vdW-DF2 run on CeCo3B2 (P6/mmm) finished: magnetic moment per atom = 0.0 μB/atom
DFT-LDA run on Ir3La (R-3m, #166) finished: magnetic moment per atom = 0.0 μB/atom
AM05 run on CuMnO2 (C2/m) (remark: in its own antiferromagnetic order) finished: magnetic moment per atom = 0.0 μB/atom
rVV10 run on Co3YB2 (P6/mmm, #191) finished: magnetic moment per atom = 0.0 μB/atom
SCAN run on Pd (Fm-3m) finished: magnetic moment per atom = 0.5 μB/atom
BLYP run on pyrite CoS2 finished: magnetic moment per atom = 0.3 μB/atom [observed: saturation moment per atom = 0.28 μB (pyrite)]
B3LYP run on rocksalt VN (remark: in its own antiferromagnetic order) finished: magnetic moment per atom = 0.0 μB/atom
rev-vdW-DF2 run on Ta2Mn3O8 (I41/a, #88) (remark: in its own antiferromagnetic order) finished: magnetic moment per atom = 0.0 μB/atom
rVV10 run on dhcp La (P63/mmc, #194) finished: magnetic moment per atom = 0.0 μB/atom
optB86b-vdW run on Eu3S4 (I-43d, #220) finished: magnetic moment per atom = 2.7 μB/atom
r²SCAN run on C15 Ru2La (remark: in its own antiferromagnetic order) finished: magnetic moment per atom = 0.0 μB/atom
vdW-DF-cx run on MnPb2O4 (P-421c, #114) (remark: in its own antiferromagnetic order) finished: magnetic moment per atom = 0.0 μB/atom